Calculated properties

## In4 S3 Se1 Te2 [R3m]
vdW-DF3-opt2 results
density of states within about 0.2 eV of the Fermi energy: 0.182 states/eV per atom

## Al1 Ga2 N4 Y1 [Pmm2], lattice parameters set to ScGa2AlN4 values
r2SCAN+D3(BJ) results
remark: without LO-TO splitting
highest optical phonon frequency at Γ: 807 cm-1

## Bi1 Ir1 S1 [P2_13]
r2SCAN results
lattice parameter a: 6.185 angstrom
crystallographic density Dx: 12.16 g/cm3
average nearest-neighbour interatomic distance: 2.523 angstrom
observed: a = 6.143 Å (pyrite type, 298 K, ordered), density = 12.41 g/cm³ (pyrite type, 298 K, ordered, X-ray density)

## MgAg2GeSe4 [I-4]
PET-MAD-S 1.6 (machine-learned potential) results
remark: without LO-TO splitting
highest optical phonon frequency at Γ: 283 cm-1

## Hf2ZrN [Cmmm], +2.4% uniaxial strain along [010]
HSE06 results
density of states within about 0.2 eV of the Fermi energy: 0.316 states/eV per atom
mean carrier speed at the Fermi energy: 5.089 10⁵ m/s
energy difference ΔE with respect to the unstrained lattice: 6.998 meV/atom
uniaxial stress (tension positive): 5.121 GPa

## Nb1 Pd1 Pt1 Rh1 [I-4m2], lattice parameters set to NbRhPtCu values
r2SCAN results
bulk resistivity at room temperature: 16.9 μΩ·cm

## Nb2S5 [P21/m]
r2SCAN+D3(BJ) results
volume per atom: 23.1 Å³ per atom

## Si1 Ti1 V1 [P4/nmm], under uniaxial strain of -2% in the [100] direction
r2SCAN results
remark: without LO-TO splitting
highest optical phonon frequency at Γ: 413 cm-1

## Ga1 Mg4 Pd1 [I422]
rMS-RPBEl results
ΔHf: -0.37 eV per atom

## Mo4 Ru1 [I4/m]
r2SCAN results
volume per atom: 15.3 Å³ per atom

## thortveitite-type scandium disilicate, under uniaxial strain of +1% in the [001] direction
r2SCAN results
energy difference ΔE with respect to the unstrained lattice: 0.644 meV/atom
uniaxial stress (tension positive): 1.794 GPa

## Al1 As2 In3 P2 [Amm2], under uniaxial strain of +0.5% in the [001] direction
HSE06 results
computed energy band gap: 1.27 eV

## Bi1 Br2 P1 Te2 [Pm]
HSE06+D3(BJ) results
highest Γ-point phonon frequency of the simulation cell: 323.7 cm-1

## Ag1 Ga1 Mg2 Se4 [I-42m]
PET-OMat-S (machine-learned potential) results
remark: without LO-TO splitting
highest optical phonon frequency at Γ: 270 cm-1

## Ir1 Ru3 Sc6 Tl2 [I4mm]
r2SCAN results
crystallographic density Dx: 8.764 g/cm3
average nearest-neighbour interatomic distance: 2.811 angstrom
lattice parameter a: 4.615 angstrom
lattice parameter c: 20.89 angstrom
mean nearest-neighbour (NN) distance of ruthenium for a coordination number of 8: 2.776 angstrom
mean nearest-neighbour (NN) distance of iridium for a coordination number of 8: 2.788 angstrom

## Ga2SbTe3Se [Cm]
r2SCAN results
volume per atom: 31.2 Å³ per atom

## Se2 Tl1 Y1 [P6_3/mmc], -1% biaxial strain parallel to (0001)
r2SCAN results
computed energy band gap: 1.54 eV

## C4 Ta2 V1 W1 [Pmm2]
SevenNet-l3i5 (machine-learned potential) results
ΔHf: -0.21 eV per atom

## Ir1 Rb1 Te2 [P-3m1]
PBEsol results
mh* (harmonic average over directions): 1.133 mₑ
modulus of rigidity (Hill average): 28.12 GPa
Hill-averaged Young's modulus: 71.10 GPa
single-crystal elastic constant C11: 110.0 GPa
single-crystal elastic constant C12: 37.49 GPa

## Au2 Cu2 Sb1 Sn1 [I4mm], under biaxial strain of +2% in the (001) plane, other dimensions fixed
PBEsol results
remark: without LO-TO splitting
highest optical phonon frequency at Γ: 175 cm-1

## wurtzite GaN [P63mc], -1.2% uniaxial strain along [11-20]
rMS-RPBEl results
energy difference ΔE with respect to the unstrained lattice: 1.324 meV/atom
uniaxial stress (tension positive): -2.974 GPa

## Co3 Ni1 Si4 [R3]
r2SCAN results
phonon resistivity ρph perpendicular to c at T = 300 K: 24.56 μΩ·cm
ρc (phonon-limited, 300 K): 41.78 μΩ·cm
λe-ph: 0.279
electronic MFP λe (T = 300 K): 6.292 nm

## In2BNP2 [Cm], -1.5% uniaxial strain along [001]
PBEsol results
softest optical mode frequency at q = 0 (negative if unstable): 66.55 cm-1

## C1 N1 Zr4 [Cmmm], -2% biaxial strain parallel to (010)
HSE06 results
volume per atom: 16.0 Å³ per atom

## Mg2 Sb2 Sr1 [I4/mmm], lattice parameters set to SrMg2Bi2 values
MN15-L results
computed smallest valence-to-conduction band gap at the same k-point: 1.026 eV

## Mg3 O5 Zn2 [R-3m]
LMBJ results
electron effective mass m*: 0.41 mₑ

## Cd4 Pd1 Sr1 [P-6m2]
r2SCAN results
crystallographic density Dx: 7.601 g/cm3
average nearest-neighbour interatomic distance: 2.964 angstrom
lattice parameter a: 5.894 angstrom
lattice parameter c: 4.675 angstrom
mean first-shell distance at the Cd site: 2.919 angstrom

## Mo2 W1 [P4/nmm], lattice parameters set to TaMo2 values
r2SCAN results
density of states within about 0.2 eV of the Fermi energy: 0.512 states/eV per atom
Drude plasma energy ħω_p averaged over directions: 7.413 eV
in-plane Drude plasma frequency: 7.489 eV
unscreened plasma frequency along c: 7.260 eV
orientationally averaged ρλ figure of merit: 7.791 10⁻¹⁶ Ω m²
(ρλ)_ab: 7.759 10⁻¹⁶ Ω m²

## Al2 Fe7 [P-3m1], +3.6% biaxial strain parallel to (0001)
PBEsol results
softest optical mode frequency at q = 0 (negative if unstable): 109.2 cm-1

## Cu2 Ga2 S1 Te3 [C2], +1% biaxial strain parallel to (001)
HSE06 results
softest optical mode frequency at q = 0 (negative if unstable): 61.99 cm-1

## In1 Mg1 Pd1 Ti1 [P4mm]
vdW-DF results
computed energy band gap: 0.00 eV

## K1 Sc1 Te2 [R3m]
B1WC results
computed smallest valence-to-conduction band gap at the same k-point: 2.138 eV